DFT results

Formula, Space group, System, Method, Result
ZnIr6RuMg3P6, R-3m, -, GGA-PBEsol, volumetric mass density 10.92 g/cm^3; E_hull (compound itself excluded from the hull) 31 meV per atom; N(EF) 0.23 per eV per atom
BiSc3B4O12, C2/c, -, r²SCAN, volumetric mass density 4.38 g/cm^3; E_coh 6.61 eV atom⁻¹
Pt2Ni, P-3m1, no spin, r2SCAN+rVV10, volumetric mass density 18.12 g/cm^3; E_coh 5.74 eV atom⁻¹; N(EF) 1.682 per eV per atom
CsRbAgNbS4, C2/c, -, r2SCAN+rVV10, volumetric mass density 3.75 g/cm^3; E_hull (compound itself excluded from the hull) 0 meV per atom; E_coh 4.18 eV atom⁻¹